First-principles data

Compound	System	Functional	Remark	Bader charge on Xe in the core-hole state, including the charge of the hole [e]	Screening electrons gained by the adsorbate with the core hole (Bader count, which overstates charge transfer)
bare β-Si₃N₄ (0001) surface	Xe atom (bonded to Si of the surface) of reacted XeF2 (split into Xe (on Si) and 2 × F (on Si)), coverage = 0.67/nm2	r2SCAN on r2SCAN+rVV10 geometries	the surface is metastable, as it has a lower form; other products may be lower; less sure, as electrons probably drifted into a level that the hole pulls down	0.93	0.18